Computed values

compound, space group, case, method, remark, result
ordered GeTe0.5Se0.5, "Pm, #6", N incorporated on the Se sublattice, r²SCAN+rVV10 with HSE06 band edges, -, transition level ε(0/-) measured from the VBM 0.00 eV; transition level ε(0/-) measured down from the CBM 0.20 eV
plutonium oxyfluoride, "P4/nmm, #129", "(1 0 1)-oriented surface, OF-terminated, with Pu beneath", DFT-r2SCAN, -, γ_surf 0.75 J/m^2
Y2ScCrS6, "P21/c, #14", "(1 0 -1)-oriented surface, S-terminated, with S and S beneath, from the bulk band edges", DFT-HSE06, -, conduction band minimum below the vacuum level 4.10 eV
Ga3Al2P3S3, "Pmm2, #25", Si incorporated on the Al sublattice, r²SCAN with HSE06 band edges, -, unpaired-electron count n_unp at a net charge of +1 0.00; unpaired-electron count n_unp at a net charge of 0 1; unpaired-electron count n_unp at a net charge of -1 0.00
Sr4CaMn2O6S2, "P-4m2, #115", "neutral O monovacancy, 2g position, fractional coordinates 0, 0.5, 0.57, O-rich chemical potential", DFT-r2SCAN, -, formation energy 4.03 eV
cubic Ca3AsN, -, "(2 1 0)-oriented surface, terminated by half a plane of CaAs, with Ca2N beneath", DFT-r2SCAN, -, γ_surf 1.07 J/m^2
Ti2ZnGa3, "Cmmm, #65", "(1 3 1)-oriented surface, Ti2ZnGa3-terminated, with Ti2ZnGa3 beneath", DFT-r2SCAN, -, outward displacement of the outermost Ti atoms relative to the slab centre -0.13 angstrom; outward displacement of the outermost Zn atoms relative to the slab centre 0.17 angstrom
ZrCoIrIn, F-43m, "(110) surface, ending in ZrCoIrIn over ZrCoIrIn", DFT-r2SCAN, -, directionally averaged tensile surface stress 3.0 N/m
C5H9ErN2O8, "C2221, #20", "(1 0 0)-oriented surface, terminated by half a plane of H6C4, with 2 H beneath", r²SCAN+rVV10, -, outward displacement of the outermost C atoms relative to the slab centre 0.70 angstrom
Mg2(SeO3)F2, "Pnma, #62", "S incorporated on the F sublattice, in the growth environment that most promotes this defect", r²SCAN with HSE06 band edges, -, formation energy with the Fermi level at midgap 4.97 eV
Ag3F4, P63/m, "(10-10) surface, ending in Ag over AgF2", DFT-r2SCAN, -, outward displacement of the outermost Ag atoms relative to the slab centre -0.38 angstrom
gadolinium aluminate, "Imma, #74", "(1 2 1)-oriented surface, terminated by 2 O, with O beneath, from the bulk band edges", DFT-r2SCAN, -, valence band maximum below the vacuum level 7.09 eV
orthorhombic silicon disulfide, -, "(0 1 0)-oriented surface, S-terminated, with Si beneath, from the bulk band edges", DFT-HSE06, -, conduction band minimum below the vacuum level 3.03 eV
Gd2ZnO4, "C2/m, #12", -, DFT-r2SCAN, -, hull distance 53 meV per atom; cohesive energy (E_coh) 6.06 eV per atom; mass density 7.16 g/cm^3
ordered Hf0.5Zr0.5O2, "Cmmm, #65", In incorporated on the Zr sublattice, r²SCAN with HSE06 band edges, further charges may be stable, transition level ε(0/-) measured from the VBM 0.63 eV; transition level ε(0/-) measured down from the CBM 4.67 eV
V5SiB2, I4/mcm, "(001) surface, ending in Si over 2 V and, on the other side, ending in 2 V over VB2", DFT-r2SCAN, -, γ_avg 3.18 J/m^2; mean direction-averaged surface stress (tensile positive) 2.6 N/m
Ta2Pd3Se8, "Pbam, #55", "As incorporated on the Se sublattice, Wyckoff site 4g, x = 0.03, y = 0.84, z = 0", DFT-HSE06, -, transition level ε(0/-) measured from the VBM 0.35 eV; transition level ε(0/-) measured down from the CBM 0.89 eV
CuAlTe2, I-42d, Si on Al's site, r²SCAN+rVV10 with HSE06 band edges, -, unpaired-electron count n_unp at a net charge of +1 0.00; unpaired-electron count n_unp at a net charge of 0 1; unpaired-electron count n_unp at a net charge of -1 0.00
ordered Ge0.3125Si0.6875, "Cm, #8", "(1 0 0)-oriented surface, Ge2Si2-terminated, with GeSi3 and GeSi3 beneath, from the bulk band edges", DFT-HSE06, -, valence band maximum below the vacuum level 5.07 eV
ceria (CeO2), "Fm-3m, #225", N incorporated on the O sublattice, r²SCAN with HSE06 band edges, -, transition level ε(3+/2+) measured from the VBM 1.26 eV; transition level ε(3+/2+) measured down from the CBM 2.25 eV
Co3Cr4(PO4)6, "P-1, #2", "(0 0 1)-oriented surface, O-terminated, with Cr, O and P beneath", r²SCAN+U, -, occupied surface-state energy referenced to the valence band top 0.19 eV; unoccupied surface-state depth (Ec − Ess) 0.29 eV; directionally averaged tensile surface stress 0.0 N/m
SrZrP2, "R-3m, #166", "(10-11)-oriented surface, Sr-terminated, with P beneath and, on the other side, P-terminated, with Zr beneath", DFT-r2SCAN, -, γ_avg 1.12 J/m^2; mean direction-averaged surface stress (tensile positive) 0.0 N/m
Al5C3N, P63/mmc, "Ni on Al's site, site 4f at 1/3 2/3 0.05", r²SCAN with HSE06 band edges, -, emission linewidth at 300 K for electron capture by the 0 charge state 0.57 eV
ordered Mg0.5Zn0.5Se, "I-42d, #122", "Zn antisite on the Se site, in the growth environment that most promotes this defect", r²SCAN+rVV10 with HSE06 band edges, further charges may be stable, defect formation energy of the +4 charge state for EF at the valence band edge -0.36 eV; defect formation energy of the +3 charge state for EF at the valence band edge -0.13 eV; defect formation energy of the +2 charge state for EF at the valence band edge -0.09 eV; defect formation energy of the +1 charge state for EF at the valence band edge 1.46 eV; defect formation energy of the 0 charge state for EF at the valence band edge 3.18 eV; defect formation energy of the -1 charge state for EF at the valence band edge 6.01 eV
periclase (magnesium oxide), -, defect pair of Li incorporated on the Mg sublattice and Na incorporated on the Mg sublattice, DFT-r2SCAN, -, "relative energy of the most stable configuration found at 4.21 Å separation (q = -2, closest pair set to zero) -0.04 eV"
ordered Mg0.5Cd0.5O, "Cm, #8", "Cd monovacancy, site at 0.51 0 0.51, multiplicity 2, Wyckoff letter a", r²SCAN with HSE06 band edges, -, "zero-phonon line for electron capture in charge state -1 0.41 eV; relaxation energy for electron capture in charge state -1 0.66 eV; ⟨ħω⟩ (e⁻ capture, initial q = -1) 53 meV; Huang–Rhys factor (lower bound) for electron capture in the -1 charge state 12.5; classical barrier for nonradiative electron capture in the -1 charge state 0.02 eV"
Zr4NiP, P4/mcc, "(100) surface, ending in Zr over Ni", DFT-r2SCAN, -, work function 3.00 eV
strontium peroxide, "C2/c, #15", "(1 1 0)-oriented surface, O-terminated, with Sr beneath, from the bulk band edges", DFT-r2SCAN, -, valence band maximum below the vacuum level 5.27 eV
Ba3PtS2, "Immm, #71", "(0 0 1)-oriented surface, terminated by half a plane of BaPt, with BaS beneath", r²SCAN+rVV10, -, directionally averaged tensile surface stress 0.3 N/m
SrPd2Sb2, "P4/nmm, #129", "(1 0 1)-oriented surface, terminated by half a plane of Sr, with half a plane of Sr and PdSb beneath", DFT-r2SCAN, -, outward displacement of the outermost Sr atoms relative to the slab centre -0.34 angstrom
Ag3TaO4, C2/c, "neutral Ta vacancy, Ta-rich", DFT-r2SCAN, -, formation energy 12.44 eV
CuAlxIn1−xSe2 (x = 0.875), "I-42d, #122", random solid solution, DFT-r2SCAN, -, enthalpy of formation -0.73 eV per atom